Computed values

Formula; Case; Method; Mean Ru-Cl bond length between added atoms and the substrate [Å]
CsCl-type RuSi(110) with one adsorbed Cl atom per cell; 96 Å² surface cell; r2SCAN; 2.59